* (102)-oriented tetragonal O2 Sc2 Sn1 surface [I4/mmm, tetragonal]: r²SCAN work function 3.1 eV
* monoclinic Mg1 Mo2 O7 [P2_1/c, monoclinic]: HSE theoretical minimum direct band gap 5.11 eV
* monoclinic Ga1 O5 Sr1 Ta1 [C2/c, monoclinic]: HSE theoretical minimum direct band gap 5.31 eV
* C15 SrPt2: r²SCAN bulk modulus 131 GPa
* CrSb2 [C2/c]: r²SCAN mass per unit volume 6.42 g/cc, formation energy with respect to competing phases 163 meV atom⁻¹, cohesive energy per atom 2.79 eV atom⁻¹, N(EF) 0.34 per eV per atom [measured: CrSb2 (loellingite, Pnnm): density 7.24 g/cm³]
* rhombohedral Hf1 N4 Ti3 [R-3m, rhombohedral]: r²SCAN mass per unit volume 7.82 g/cc, cohesive energy per atom 6.85 eV atom⁻¹, N(EF) 0.392 per eV per atom
* tetragonal Co1 Ga2 [P4/mmm, tetragonal], dilute Ag impurity: r²SCAN solution enthalpy ΔH_sol of silver 0.59 eV, enthalpy of solution of Ag at saturation 0.59 eV, ΔV per Ag atom 4.7 Å^3, solute–vacancy binding energy of silver 0.10 eV
* cubic Al1 Li2 Pd1 [F-43m, cubic]: RPA on RPBE's orbitals, for r2SCAN's lowest face surface energy γ (RPA) 0.90 J/m²
* rhombohedral Bi1 Ge1 Te3 [R-3, rhombohedral]: vdW-DF-cx mass per unit volume 6.76 g/cc, formation energy with respect to competing phases 15 meV atom⁻¹
* orthorhombic Nd2 O4 Pt1 [Cmce, orthorhombic]: r²SCAN E_f -2.8 eV atom⁻¹
* orthorhombic Bi1 Ti5 [Cmmm, orthorhombic], H_{i}: r2SCAN+rVV10 binding energy of a single interstitial H atom 0.78 eV, relaxation volume of one H interstitial 1.5 Å^3, change in total magnetic moment of the cell on adding one H atom 0.11 Bohr magnetons
* trigonal F9 Rh2 Sc1 [P321, trigonal]: r²SCAN volume per atom 12 A^3/atom